First-principles data

In the lab, Sr (fcc, Fm-3m) shows a density of 2.64 g/cm³. According to HSE06, Sr (Fm-3m, No. 225) (without spin polarization) has a theoretical density of 2.54 g/cc.
According to HSE06, RbClO4 (P21/m) has a theoretical lowest direct bandgap of 7.83 eV.
At the r²SCAN level, Ra3PbO5 (P4/ncc) shows a first-stage gravimetric O2 release capacity of 1.7 %.
At the r2SCANh level, La3BN4 (R-3c, No. 167) shows a theoretical lowest direct bandgap of 2.10 eV and a theoretical density of 6.65 g/cc.
According to r²SCAN, Fe4BeSi4 (I4mm, No. 107) has a cell volume per atom of 9.9 Å³ per atom.
According to r2SCAN+rVV10, CdTlAs (P4/nmm, No. 129) has a cell volume per atom of 26.0 Å³ per atom.
At the r²SCAN level, Mn2TiGe (Fm-3m, No. 225) shows a total magnetic moment per atom of 1.20 μ_B/atom.
At the PBE level, LaCuSb2 (P4/nmm, No. 129) shows an E_form of -0.73 eV/atom.
At the r2SCAN+rVV10 level, CdBe3Te4 (I-42m, No. 121) shows a cell volume per atom of 25.1 Å³ per atom.
At the r2SCAN with independent particles and HSE06's gap, where absorption reaches 1 per μm level, MgIn2SiP4 (Pmn21, No. 31) (gap: HSE06, wavelength: 589, thickness: 500) (remark: by direct transitions alone, 0.13 eV above the indirect gap) shows an absorption onset (α = 1 μm⁻¹) of 2.53 eV.
According to r²SCAN, Ti2Be3Ge (R-3m, No. 166) has a theoretical Eg of 0.00 eV.
At the the Bethe-Salpeter equation (on r2SCAN's bands) level, SiBPO6 (P212121) (gap: G0W0) shows a BSE-calculated electron–hole binding energy of the lowest-lying spin-singlet exciton of 1.168 eV, an energy of the first bright exciton relative to the lowest singlet exciton of 681 meV, an offset above S1 of the lowest singlet exciton that is not optically dark of 56 meV and a singlet–triplet energy gap ΔEST of 215.7 meV.
At the r²SCAN level, LaThPN4 (P-3m1) shows a total magnetic moment per atom of 0.00 μ_B/atom.
According to r²SCAN, CaCo (P63/mmc) has a theoretical density of 3.60 g/cc, a crystal binding energy relative to isolated atoms of 3.10 eV/atom and a density of states at the Fermi level of 1.078 per eV per atom.
According to r²SCAN, TiVCS (P-3m1, No. 164) has a theoretical Eg of 0.00 eV.
According to r²SCAN, Mn2Ta2O9 (P1) has a cell volume per atom of 11.0 Å³ per atom.